{"compound": "monoclinic Zn₂In₂As₂SeS", "space_group": "Pm", "system": "+1.12% shear strain between [100] and [010]", "method": "HSE06", "calculated min. direct gap [eV]": 0.962, "median optical transition energy [eV]": 5.193}
{"compound": "α-MnMoO4-type CrVO₄", "system": "at 4.5 GPa", "method": "PBEsol", "maximum spin magnetic moment on a single atom [Bohr magnetons]": 2.568, "experiment": "CrVO4 (Cmcm) at ambient pressure: ordered moment = 2.1 μB (for Cr, 4.2 K)"}
{"compound": "SrBi2O4", "space_group": "C2/m", "method": "HSE03", "calculated band gap [eV]": 3.47}
{"compound": "monoclinic Ge₂SeTe", "space_group": "Cm", "method": "HSE06+BSE", "median optical transition energy [eV]": 2.856}
{"compound": "orthorhombic La₃LuCo₄Sn₂", "space_group": "Amm2", "method": "BEEF-vdW", "DOS within ~0.2 eV of E_F [states/eV per atom]": 1.018, "near-E_F spin polarization [%]": -27.61, "maximum spin magnetic moment on a single atom [Bohr magnetons]": 0.820}
{"compound": "tetragonal Mn₂AlZn", "space_group": "P4/mmm", "method": "HSE06", "remark": "doubtful; without LO-TO splitting", "ω_max(Γ) [cm-1]": 290}
{"compound": "cubic Nb₆GaSn", "space_group": "Pm3̄", "system": "on the lattice of Nb6AlGa", "method": "r2SCAN", "average nearest-neighbor distance [angstrom]": 2.602, "average Sn-site bond length (12 nearest neighbors) [angstrom]": 2.907}
{"compound": "monoclinic Ti₆AlGa₂N₃", "space_group": "C2/c", "method": "PET-OMat-S (machine-learned potential)", "ΔH_f [eV atom⁻¹]": -1.18}